DFT results

near-interfacial V_O defect with one H atom added, a-HfO2 on a-SiO2, z = 5.5 Å into amorphous SiO2, with z = 0 at interface 1 | r2SCAN meta-GGA (remark: one site in one model; a metastable level in HSE06; the passivant doesn't stay bonded at the defect; its depth differs with its charge; the same calculation in HSE06 missed its lab check) | trap energy ET − EV for the 0/-1 transition, with respect to the a-HfO2 valence band: 2.23 eV
hafnium substituting for aluminum near the interface of amorphous HfO2 on amorphous Al2O3, d = 1.1 Å from interface 1 into a-Al2O3, local coordination 5 × O | HISS (remark: one site in one model; a metastable level in HSE06; not converged with the cell's size; the same calculation in HSE06 missed its lab check) | trap energy ET − EV for the 0/-1 transition, with respect to the a-HfO2 valence band: 5.24 eV